Simulation summary

CaHgSb (P6̄2m); MACE-MPA-0 (machine-learned potential); elastic stiffness c11: 44.18 GPa; elastic stiffness c12: 41.02 GPa; elastic stiffness c13: 21.03 GPa; elastic stiffness c33: 48.26 GPa; elastic stiffness c44: 0.05 GPa
ZnInGe (F4̄3m); PBEsol (remark: doubtful: the cell is unstable against strain in DFT); elastic stiffness c11: 51.92 GPa; elastic stiffness c12: 58.09 GPa; elastic stiffness c44: -20.84 GPa
CoPtAl₂ (Fm3̄m); EAM (force field); elastic stiffness c11: 86.61 GPa; elastic stiffness c12: 133.2 GPa; elastic stiffness c44: 45.00 GPa
FePtNi (I4mm); PET-OMat-S (machine-learned potential); elastic stiffness c11: 159.1 GPa; elastic stiffness c12: 235.9 GPa; elastic stiffness c13: 173.4 GPa; elastic stiffness c33: 236.0 GPa; elastic stiffness c44: 102.7 GPa
niobium-three-tin (Pm3̄m); PBEsol (remark: doubtful: the cell is unstable against strain in DFT); elastic stiffness c11: 133.0 GPa; elastic stiffness c12: 193.0 GPa; elastic stiffness c44: 93.11 GPa
Ba2LaTaO6 (R-3); PBEsol (remark: doubtful: the cell is unstable against strain in DFT); elastic stiffness c11: 160.7 GPa; elastic stiffness c12: 162.9 GPa; elastic stiffness c13: 92.23 GPa; elastic stiffness c33: 178.5 GPa; elastic stiffness c44: -19.70 GPa
Os₂CdZn₄Ga (R3̄m); PET-OMAD-S (machine-learned potential); elastic stiffness c11: 233.2 GPa; elastic stiffness c12: 132.0 GPa; elastic stiffness c13: 96.34 GPa; elastic stiffness c33: 269.6 GPa; elastic stiffness c44: -14.72 GPa
TlAuBi₂ (P4/mmm); SevenNet-0 (machine-learned potential) (remark: doubtful: it relaxed to a cell whose proportions differ from the given one's by over 8%); elastic stiffness c11: 57.22 GPa; elastic stiffness c12: 53.46 GPa; elastic stiffness c13: 36.10 GPa; elastic stiffness c33: 37.54 GPa; elastic stiffness c44: -2.52 GPa
BaIn4Si3 (P4/mmm); PET-MAD-S 1.6 (machine-learned potential) (remark: doubtful: it relaxed to a cell whose proportions differ from the given one's by over 8%); elastic stiffness c11: 58.18 GPa; elastic stiffness c12: 39.04 GPa; elastic stiffness c13: 28.21 GPa; elastic stiffness c33: 86.97 GPa; elastic stiffness c44: -17.43 GPa
ZnSnO₂ (P4mm); PBE+D3(BJ) (remark: doubtful: the cell is unstable against strain in DFT); elastic stiffness c11: 90.72 GPa; elastic stiffness c12: 84.06 GPa; elastic stiffness c13: 9.23 GPa; elastic stiffness c33: 20.13 GPa; elastic stiffness c44: -5.27 GPa
rock-salt CdS (Fm-3m); revPBE; elastic stiffness c11: 136.8 GPa
cubic disilver oxide (Pn3̄m); revPBE; elastic stiffness c11: 72.73 GPa; elastic stiffness c12: 67.01 GPa; elastic stiffness c44: -1.30 GPa